According to r2SCAN-D4//ωB97X-D3(BJ), the reactant complex of the gas-phase abstraction IrCl(CO)3 + CH3 → Ir(CO)3 + CH3Cl (doublet) (remark: not checked against measurements; strong spin-orbit coupling is left out) has an enthalpy at 298 K relative to the separated reactants of -80.5 kJ/mol.
According to r2SCAN-D4//ωB97X-D3(BJ), the product complex for the gas-phase ligand-exchange reaction AlHF₂ + SiH₄ → AlH₂F + SiH₃F (spin singlet) (remark: not checked against measurements) has an enthalpy at 298 K relative to the separated reactants of 9.1 kJ/mol.
At the ωB97M-V//ωB97X-D3(BJ) level, the product complex for the gas-phase ligand-exchange reaction GaF₃ + In(CH₃)₃ → Ga(CH₃)F₂ + In(CH₃)₂F (spin singlet) (remark: not checked against measurements) shows an enthalpy at 298 K relative to the separated reactants of -258.8 kJ/mol.
According to PW6B95-D3(BJ)//ωB97X-D3(BJ), the reactant complex of the gas-phase ligand exchange Hf(N(CH3)2)3Cp + SiH2Cl2 → Hf(N(CH3)2)2CpCl + SiH2ClN(CH3)2 (spin singlet) (remark: not checked against measurements) has an enthalpy at 298 K relative to the separated reactants of -39.6 kJ/mol.